crystal & case & method & average Born effective charge of Al perpendicular to the c axis [e] & mean Z*$_{zz}$ of Al (z ∥ c) [e] & average Born effective charge of Ca perpendicular to the c axis [e] & mean Z*$_{zz}$ of Ca (z ∥ c) [e] & average Born effective charge of Hf perpendicular to the c axis [e] & mean Z*$_{zz}$ of Hf (z ∥ c) [e] \\
\hline
wurtzite AlN with Ca on 8.33% of the cation sites and Hf on 8.33% of the cation sites & stress-free, one quasi-random Al40Ca4Hf4N48 cell & r2SCAN+rVV10 & 2.57 & 2.72 & 2.16 & 2.32 & 3.55 & 4.07 \\